evGW@r2SCAN predicts that Mg4SeTe3 in I-42m, tetragonal (under biaxial strain of -0.8% in the (001) plane) has a computed smallest direct gap of 4.032 eV. SevenNet-l3i5 (machine-learned potential) gives InAl4PAs4 in R3m (-1.5% uniaxial strain along [0001]) an energy relative to the unstrained cell of 1.680 meV/atom and a uniaxial stress, positive in tension of -1.489 GPa. r²SCAN gives SrCa3F8 in Pm-3m a density of 3.532 g/cm³, a mean distance to the nearest neighbour of 2.382 Å, a lattice constant a of 5.531 Å, a mean distance from Ca to its 8 nearest neighbours of 2.376 Å and a mean distance from Sr to its 8 nearest neighbours of 2.454 Å. LDA predicts that LiYAuIn in F-43m, cubic has a lowest optical phonon at the zone centre (negative if imaginary) of 122.1 cm⁻¹. PBEsol+SOC gives CuCrO2 in Cmcm, orthorhombic a net moment of 0.00 μB/atom. r²SCAN gives BaAcGaO4 in I4mm, tetragonal an energy of formation of -2.92 eV/atom. PET-OMat-S (machine-learned potential) predicts that MnPd5P in P4/mmm, tetragonal has an energy of formation of -0.44 eV/atom. PBEsol predicts that BiFeB2O6 in R-3, rhombohedral (keeping the YFeB2O6 lattice) has a net moment of 0.50 μB/atom. LDA predicts that CsTiO6Br in P312, trigonal has a lowest optical phonon at the zone centre (negative if imaginary) of 29.48 cm⁻¹. Experiment gives S (orthorhombic (rhombic), Fddd) at ambient pressure a highest zone-centre phonon of 473 cm⁻¹ (polycrystal, 300 K, Raman-active Ag internal mode, Raman scattering). LDA gives S in Cmcm, orthorhombic (pressure: 6 GPa) (remark: without LO-TO splitting) a top optical phonon of 698 cm-1. DD-r2SCANH predicts that AuPS2 in Pm, monoclinic (under biaxial strain of -1% in the (100) plane) has a computed band gap of 1.79 eV. r2SCAN+D3(BJ) predicts that beta1-Cu3Al (-1.5% uniaxial strain parallel to [111]) has a volume of 11.7 Å³/atom. LDA (VWN) predicts that BaMg3Te4 in Pm-3m, cubic (remark: doubtful: it includes the strain energy of another functional's geometry) has an energy of mixing from BaTe and MgTe in the Fm-3m structure of 223.4 meV/atom. r²SCAN predicts that Na2AcYS4 in P2/m, monoclinic (pressure: 6 GPa) has a lowest optical phonon at the zone centre (negative if imaginary) of 60.79 cm⁻¹. PBEsol gives Al2B2P3Sb in R3m, rhombohedral a hole mass (harmonic mean over directions) of 0.306 m_e, a shear modulus (Hill average) of 60.26 GPa, a Young's modulus (Hill average) of 150.3 GPa, an elastic constant C11 of 181.1 GPa and an elastic constant C12 of 50.94 GPa. BEEF-vdW predicts that Hf4InPtN2 in P-6m2, hexagonal has a density of states within about 0.2 eV of the Fermi level of 0.516 states/eV per atom. PBEsol predicts that AuAg3 in I4/mmm, tetragonal (under biaxial strain of -2% in the (001) plane) (remark: without LO-TO splitting) has a top optical phonon of 171 cm-1. r2SCAN+D3(BJ) predicts that Au3SF2 in Immm, orthorhombic has a lowest optical phonon at the zone centre (negative if imaginary) of -62.01 cm⁻¹. Measurements on CdS (greenockite, P63mc) find a density of 4.824 g/cm³ (calculated from cell, X-ray cell). rVV10 gives CdS in C2, monoclinic a lattice constant a of 6.975 Å, a lattice constant b of 4.029 Å, a lattice constant c of 9.628 Å, a density of 5.320 g/cm³, a mean distance to the nearest neighbour of 2.555 Å and a mean distance from Cd to its 2 nearest neighbours of 2.555 Å. DD-PBE0 gives AlSiCN in P3m1, trigonal (pressure: 2 GPa) a computed band gap of 4.59 eV. vdW-DF3-opt2 gives Hg4Cu4As3P in I4mm, tetragonal a volume of 18.4 Å³/atom. LDA predicts that NaSrIrH6 in F-43m, cubic has a bulk modulus of 47 GPa. HISS+SOC predicts that YInSc2Te2 in P4mm, tetragonal (under biaxial strain of +1.6% in the (001) plane) has a density of states within about 0.2 eV of the Fermi level of 0.490 states/eV per atom, an energy relative to the unstrained cell of 3.429 meV/atom and a mean in-plane stress, positive in tension of 1.407 GPa. BLYP gives Sr9PN5 in Cm, monoclinic (remark: doubtful) a hole mass (harmonic mean over directions) of 1.245 m_e.